DFT results

Task: estimate the MACE-MPA-0 (machine-learned potential) result for CrAgTe4 (space group P2/m).
Answer: G_VRH 13.62 GPa, Young's modulus E in the Hill approximation 34.66 GPa, Γ-point frequency of the computational cell's topmost phonon branch 203.3 cm⁻¹, νH 0.272, longitudinal wave speed cL in a polycrystal 2.600 km s⁻¹ and aggregate shear-wave velocity VS 1.454 km s⁻¹

Q: What does PET-OMat-S (machine-learned potential) give for the Pd-Ni compound PdNi3 (space group I4/mmm)?
A: The G_VRH is 77.16 GPa, the Young's modulus E in the Hill approximation is 203.6 GPa, the C11 is 250.8 GPa, the C12 is 157.4 GPa, the C13 is 154.4 GPa and the C33 is 255.2 GPa.

Task: estimate the PET-OMAD-S (machine-learned potential) result for Sc2TeN (space group P4/mmm).
Answer: G_VRH 62.97 GPa, Young's modulus E in the Hill approximation 158.0 GPa, C11 195.0 GPa, C12 86.96 GPa, C13 36.99 GPa and C33 254.0 GPa

Q: What does hybrid DFT (HSE06) give for calcium mercury arsenide (CaHgAs) (space group C2/m)?
A: The G_VRH is 23.39 GPa, the Young's modulus E in the Hill approximation is 60.55 GPa, the νH is 0.294, the longitudinal wave speed cL in a polycrystal is 3.445 km s⁻¹, the aggregate shear-wave velocity VS is 1.861 km s⁻¹ and the Debye temperature from elastic constants is 209.1 K.

Q: What does MACE-MPA-0 (machine-learned potential) give for zirconium sulfide (Zr5S8) (space group R-3m)?
A: The G_VRH is 38.33 GPa, the Young's modulus E in the Hill approximation is 96.37 GPa, the C11 is 131.9 GPa, the C12 is 40.09 GPa, the C13 is 40.53 GPa and the C33 is 95.54 GPa.

Task: estimate the PET-OMAD-S (machine-learned potential) result for HfNbCGe (space group P-3m1).
Answer: G_VRH 88.71 GPa, Young's modulus E in the Hill approximation 224.6 GPa, C11 262.0 GPa, C12 98.55 GPa, C13 123.4 GPa and C33 226.4 GPa

Task: estimate the DFT (r2SCAN) result for ordered SnCdSe1.5Te0.5 (space group C2/m).
Answer: G_VRH 24.53 GPa, Young's modulus E in the Hill approximation 64.05 GPa, νH 0.306, longitudinal wave speed cL in a polycrystal 3.670 km s⁻¹, aggregate shear-wave velocity VS 1.942 km s⁻¹ and Debye temperature from elastic constants 217.1 K

Task: estimate the SevenNet-0 (machine-learned potential) result for copper antimonide (Cu7Sb) (space group Fm-3m).
Answer: G_VRH 30.77 GPa, Young's modulus E in the Hill approximation 85.14 GPa, C11 146.6 GPa, C12 109.5 GPa, C44 43.22 GPa and νH 0.384